DFT results

NbAs [I41md], free-standing 0.59 nm thick (001) film, 4 atomic layers, unlike faces with the top one Nb-terminated, with 8.3 Cl atoms/nm² adsorbed in an ordered layer on the top face | r2SCAN meta-GGA (remark: not checked against measurements; for the clean film: magnetic here, unlike the bulk, perhaps spuriously) | energy of adsorption per chlorine atom from 1/2 Cl2, negative when bound, neglecting zero-point vibrations -3.35 eV
TaN [No. 187], freestanding 0.72-nm-thick (0001)-oriented thin film, 5 atomic planes, Ta termination on each side, ordered Cl adsorption on the top surface at 6.7 atoms nm⁻² | PBEsol on rescaled r2SCAN geometries (remark: not checked against measurements; the adsorbed atoms are so close that they probably repel and overlap) | energy of adsorption per chlorine atom from 1/2 Cl2, negative when bound, neglecting zero-point vibrations -3.40 eV
Al3Sc [Pm-3m], free-standing 0.61 nm thick (100) film, 3 atomic layers, both faces Al-terminated, with 6 Cl atoms/nm² adsorbed in an ordered layer on the top face | PBEsol on rescaled r2SCAN geometries (remark: not checked against measurements) | energy of adsorption per chlorine atom from 1/2 Cl2, negative when bound, neglecting zero-point vibrations -2.44 eV
AlIr [No. 221], freestanding 0.64-nm-thick (110)-oriented thin film, 3-atomic-layer slab, ordered Cl adsorption on the top side at a coverage of 7.9 × 10¹⁴ atoms/cm² | RPBE on rescaled r2SCAN geometries (remark: not checked against measurements; the adsorbed atoms are so close that they probably repel and overlap) | energy of adsorption per chlorine atom from 1/2 Cl2, negative when bound, neglecting zero-point vibrations -1.36 eV
Ta [No. 229], freestanding 1.17-nm-thick (110)-oriented thin film, 5-atomic-layer slab, ordered Cl adsorption on the top side at a coverage of 6.5 × 10¹⁴ atoms/cm² | r2SCAN meta-GGA (remark: not checked against measurements) | energy of adsorption per chlorine atom from 1/2 Cl2, negative when bound, neglecting zero-point vibrations -3.39 eV
TiN [No. 225], freestanding 0.64-nm-thick (100)-oriented thin film, 3-atomic-layer slab, ordered Cl adsorption on the top side at a coverage of 5.6 × 10¹⁴ atoms/cm² | RPBE on rescaled r2SCAN geometries (remark: not checked against measurements) | energy of adsorption per chlorine atom from 1/2 Cl2, negative when bound, neglecting zero-point vibrations -1.88 eV
AlNi [No. 221], freestanding 1.29-nm-thick (100)-oriented thin film, 9 atomic planes, Al termination on each side, ordered Cl adsorption on the top surface at 6.1 atoms nm⁻² | PBEsol on rescaled r2SCAN geometries (remark: not checked against measurements) | energy of adsorption per chlorine atom from 1/2 Cl2, negative when bound, neglecting zero-point vibrations -2.69 eV
Rh [No. 225], freestanding 1.21-nm-thick (110)-oriented thin film, 9-atomic-layer slab, ordered Cl adsorption on the top side at a coverage of 9.8 × 10¹⁴ atoms/cm² | r2SCAN meta-GGA (remark: not checked against measurements; magnetic here, unlike the bulk, perhaps spuriously; the adsorbed atoms are so close that they probably repel and overlap) | energy of adsorption per chlorine atom from 1/2 Cl2, negative when bound, neglecting zero-point vibrations -1.59 eV